Calculations on orthorhombic ordered Sc₀.₅Al₀.₅N (Pmmn, orthorhombic) with DFT-r2SCAN (remark: doubtful: it includes the strain energy of another functional's geometry) yield a formation energy of -1.8 eV per atom.

Calculations on hexagonal rubidium graphite (P6/mmm, hexagonal) with DFT (LDA) yield a formation energy of -0.1 eV per atom. When RbC8 (Fddd) is measured, the formation enthalpy is -48.5 kJ/mol, or -0.0559 eV/atom (from graphite and excess metal).

With PET-OMAD-S+D3(BJ) (machine-learned potential), we obtain for a two-dimensional structure of rhombohedral ordered In₀.₅Ga₀.₅S (R3m, rhombohedral) (1 layer thick) a formation energy of -0.5 eV per atom.

With PET-MAD-S 1.6 (machine-learned potential), we obtain for Al5P4Sb (Imm2) a formation energy of -0.6 eV per atom.

With PBE+D3(BJ), we obtain for triclinic ordered HfSTe₀.₂₅Se₀.₇₅ (P1, triclinic) (remark: doubtful: it relaxed to a cell whose proportions differ from the given one's by over 8%) a formation energy of -1.4 eV per atom.

Calculations on triclinic ordered Al₀.₃₇₅In₀.₃₇₅Ga₀.₂₅P₀.₇₅As₀.₂₅ (P1, triclinic) with DFT-r2SCAN yield a formation energy of -0.5 eV per atom.

Calculations on orthorhombic PbSn₃O₈ (Cmmm, orthorhombic) with DFT-PBEsol yield a formation energy of -1.5 eV per atom.

With PET-OMAD-S (machine-learned potential), we obtain for tetragonal HfNbCN (P4/mmm, tetragonal) a formation energy of -1.3 eV per atom.